{"compound": "gaseous CpH", "system": "name: cyclopentadiene", "method": "ωB97M-V//ωB97X-D3(BJ)", "energy change of the cation on relaxation from the neutral geometry [eV]": -0.21}
{"compound": "glassy SiO₂", "system": "one Cl2 molecule, at the transition state in the bottleneck of one simulation cell, within a ring of 9 Si and 9 O, centered 2.13 Å from the nearest atom of the unperturbed glass, shortest contact Cl···O 2.70 Å", "method": "r²SCAN+rVV10", "remark": "a learned potential made the glass", "sum of the net Bader charges of the molecule's atoms [e]": 0.00, "molecular bond length d [Å]": 1.976, "largest single-atom displacement of the glass network [Å]": 0.69, "strain energy stored in the glass [eV]": 0.99}
{"compound": "amorphous InGaZnO₄ quenched at 270 K/ps", "system": "O atom (bonded to 3 Ga at 1.85 to 1.99 Å), quenched structure 6, no defects", "method": "LAK on r²SCAN geometries", "remark": "such values missed their lab check; a learned potential made the glass", "C_Q (e²qQ/h) of ¹⁷O [MHz]": 3.69}
{"compound": "an isolated pair of neutral Ni and Lu atoms", "system": "lowest electronic state found, spin-unrestricted", "method": "scalar-relativistic r²SCAN", "net number of unpaired spins at a separation of 0.3 Å": 5, "net number of unpaired spins at a separation of 0.35 Å": 5, "net number of unpaired spins at a separation of 0.4 Å": 5, "net number of unpaired spins at a separation of 0.45 Å": 3, "net number of unpaired spins at a separation of 0.5 Å": 3, "net number of unpaired spins at a separation of 0.6 Å": 3}